DFT results

[r2SCAN+U] orthorhombic CoAg2F4 (space group Pbca): minimum Co–F interatomic distance = 2.02 angstrom, minimum Ag–F interatomic distance = 2.30 angstrom
[r²SCAN] monoclinic Zn2ScO6P (space group C2/c): unsigned quadrupole coupling constant (QCC) of Sc = 29.1 MHz, frequency of the uppermost Sc NQR line = 6.17 MHz, EFG V_zz (P) = 0.95 ×10²¹ V/m², EFG asymmetry parameter η at the P site = 0.51
[r²SCAN] monoclinic BiSnMg4 (space group C2/c): PDOS(E_F) of tin 5s orbitals per eV per atom of Sn = 0.029, PDOS(E_F) of tin 5p orbitals per eV per atom of Sn = 0.19, PDOS(E_F) of bismuth 6s orbitals per eV per atom of Bi = 0.027, PDOS(E_F) of bismuth 6p orbitals per eV per atom of Bi = 0.13
[r²SCAN] LiLa2Ge4Si2 (space group Cmmm): mean Bader atomic volume of lithium = 2.7 Å3, mean Bader atomic volume of lanthanum = 22.6 Å3, mean Bader atomic volume of germanium = 23.4 Å3, mean Bader atomic volume of silicon = 25.8 Å3
[r²SCAN] orthorhombic PdY4S2 (space group Cmcm): magnetic polarization J = 0.030 T, degree of spin polarisation at the Fermi energy = -9 %
[r²SCAN] tetragonal AgPt4Sr2Ge3 (space group P-4m2): ε_2 at 3 eV excluding the intraband (Drude) term = 9.7, ε_2 at 5 eV excluding the intraband (Drude) term = 5.2
[r²SCAN] orthorhombic SnGa6Zn3 (space group Cmc21): plasma energy = 5.56 eV, √⟨v_F²⟩ = 8.37 ×10⁵ m/s, electrical resistivity times electron MFP = 14.3 ×10⁻¹⁶ Ω m², lowest plasma frequency ω_p = 4.48 eV, max. plasma freq. = 6.56 eV, figure of merit ρλ along the optimal transport axis = 10.4 ×10⁻¹⁶ Ω m²
[r2SCAN+rVV10] orthorhombic InBiSe3 (space group Pnma): mean Bader atomic volume of bismuth = 25.9 Å3, mean Bader atomic volume of indium = 16.9 Å3, mean Bader atomic volume of selenium = 31.3 Å3
[r²SCAN] hexagonal GaZr5 (space group P-62m): ε_2 at 3 eV excluding the intraband (Drude) term = 17, ε_2 at 5 eV excluding the intraband (Drude) term = 8.8
[r²SCAN] YPd2B (space group P6222): Y 4d electron count per atom (filled states) = 1.9, E_F-referenced center of mass of the occupied Y 4d partial DOS = -2.72 eV, Pd 4d electron count per atom (filled states) = 9.1, E_F-referenced center of mass of the occupied Pd 4d partial DOS = -3.88 eV, B 2p electron count per atom (filled states) = 2.5, E_F-referenced center of mass of the occupied B 2p partial DOS = -3.79 eV
[r²SCAN] ScGaAl2 (space group P4/mmm): G = 73.2 GPa, tensile modulus = 173 GPa, Poisson coefficient = 0.19, crystallographic density D_x = 4.16 g/cm^3, bulk modulus under hydrostatic loading = 91.8 GPa, A^U = 0.01
[r2SCAN+rVV10] monoclinic Bi6SnLa2 (space group C2/m): plasma energy = 3.13 eV, √⟨v_F²⟩ = 5.03 ×10⁵ m/s, electrical resistivity times electron MFP = 27.3 ×10⁻¹⁶ Ω m², lowest plasma frequency ω_p = 2.88 eV, max. plasma freq. = 3.29 eV, figure of merit ρλ along the optimal transport axis = 24.9 ×10⁻¹⁶ Ω m²
[r²SCAN] FeSeS (space group Pmn21): minimum Fe–S interatomic distance = 2.25 angstrom, minimum Fe–Se interatomic distance = 2.34 angstrom
[r²SCAN] orthorhombic Au2Ca (space group Imma) (remark: metallic, and in good metals electrons carry most of the heat): Wiedemann–Franz estimate of κ_e at T = 300 K = 56 W/m-K, K/G = 4.76, speed of sound (longitudinal) = 3.01 km/s, S-wave velocity V_S = 1.22 km/s, average sound velocity = 1.38 km/s, Debye temperature T_D = 146 K, κ_ph,min = 0.38 W/m-K
[r²SCAN] Ca3Pt2Zn3 (space group Pnma): average volume per atom = 21.7 Å³ per atom
[r²SCAN] tetragonal AuCu2Y4Sb8 (space group I-42m): free-carrier plasma energy without interband screening = 4.81 eV, lowest principal unscreened plasma frequency = 2.75 eV, position of the lowest plasmon resonance = 14.99 eV, solar absorptance at zero transmittance = 43 %, luminous transmittance T_lum for a 10 nm thin film = 27 %, width of the energy range where the principal components of Re ε differ in sign = 0.00 eV
[r²SCAN] cubic SnMgBa2 (space group Fm-3m): Ba 5p electron count per atom (filled states) = 6.0, E_F-referenced center of mass of the occupied Ba 5p partial DOS = -14.36 eV, Sn 5s electron count per atom (filled states) = 1.8, E_F-referenced center of mass of the occupied Sn 5s partial DOS = -6.80 eV, Sn 5p electron count per atom (filled states) = 4.1, E_F-referenced center of mass of the occupied Sn 5p partial DOS = -1.37 eV
[r²SCAN] hexagonal Ca3Si4 (space group P63/m): G = 44.2 GPa, tensile modulus = 107 GPa, Poisson coefficient = 0.21, crystallographic density D_x = 2.47 g/cm^3, bulk modulus under hydrostatic loading = 60.9 GPa, A^U = 0.06
[HSE] triclinic C7H6N4S (space group P-1): computed band gap = 2.85 eV
[r2SCAN+rVV10] orthorhombic AuNdSrTe3 (space group Cmcm): average volume per atom = 31.2 Å³ per atom
[r2SCAN+rVV10] tetragonal MgTl2GeSe4 (space group I-42m): ΔE(VB1–VB2) = 0.66 eV
[r²SCAN] orthorhombic Ta3B4 (space group Immm): plasma energy = 6.03 eV, √⟨v_F²⟩ = 7.71 ×10⁵ m/s, electrical resistivity times electron MFP = 10.8 ×10⁻¹⁶ Ω m², lowest plasma frequency ω_p = 5.60 eV, max. plasma freq. = 6.60 eV, figure of merit ρλ along the optimal transport axis = 8.90 ×10⁻¹⁶ Ω m²
[HSE] rhombohedral Ni4CdO8 (space group R-3m): largest magnitude of the magnetisation integrated over one Ni-centred atomic sphere = 1.70 Bohr magnetons
[r²SCAN] rhombohedral ZnRh3Ni3 (space group R-3): average volume per atom = 12.5 Å³ per atom
[r²SCAN] monoclinic InNi2Mg3La2 (space group Cm): G = 30.0 GPa, tensile modulus = 76.8 GPa, Poisson coefficient = 0.28, crystallographic density D_x = 5.46 g/cm^3, bulk modulus under hydrostatic loading = 58.1 GPa, A^U = 1.1
[r²SCAN] Ni3Pd2Pt3 (space group Pmmm): absolute value of the spin moment μ_S at the Ni site (SOC included) = 0.97 Bohr magnetons, absolute value of the spin moment μ_S at the Pd site (SOC included) = 0.32 Bohr magnetons, spin contribution to the total magnetic moment with SOC = 4.26 μB per formula unit
[r²SCAN] Pd3RhTe6 (space group R3): plasma energy = 3.50 eV, √⟨v_F²⟩ = 4.55 ×10⁵ m/s, electrical resistivity times electron MFP = 19.6 ×10⁻¹⁶ Ω m², lowest plasma frequency ω_p = 3.43 eV, max. plasma freq. = 3.64 eV, figure of merit ρλ along the optimal transport axis = 18.4 ×10⁻¹⁶ Ω m²
[r²SCAN] tetragonal Ru3WSi2 (space group P4/mmm): elastic stiffness C11 = 568 GPa, elastic stiffness C12 = 140 GPa, elastic stiffness C13 = 203 GPa, elastic stiffness C33 = 495 GPa, elastic stiffness C44 = 125 GPa, elastic stiffness C66 = 123 GPa
[r²SCAN] Ti6Ni5Zn (space group C2/m): bulk resistivity times mean free path along the axis where the product is largest = 24.1 ×10⁻¹⁶ Ω m², transport spin polarisation = -13 %
[r²SCAN] monoclinic PrKP4O12 (space group P21): elastic stiffness C44 = 28.6 GPa, elastic stiffness C55 = 50.5 GPa, elastic stiffness C66 = 40.3 GPa, elastic stiffness C15 = -6.9 GPa, elastic stiffness C25 = -10.1 GPa, elastic stiffness C35 = -0.3 GPa
[r2SCAN+U] orthorhombic Mn2PrO5 (space group Pbam) (remark: 4f levels left out): formation energy relative to the convex hull = 0.0 meV per atom, crystallographic density D_x = 5.81 g/cm^3, total magnetic moment without the 4f contribution = 0.00 μB per formula unit [expt.: density = 5.9 g/cm³ (X-ray)]
[r²SCAN] tetragonal Au4AgCa3 (space group P4/mmm): Ag 4d electron count per atom (filled states) = 9.9, E_F-referenced center of mass of the occupied Ag 4d partial DOS = -4.56 eV, Au 5d electron count per atom (filled states) = 9.8, E_F-referenced center of mass of the occupied Au 5d partial DOS = -4.65 eV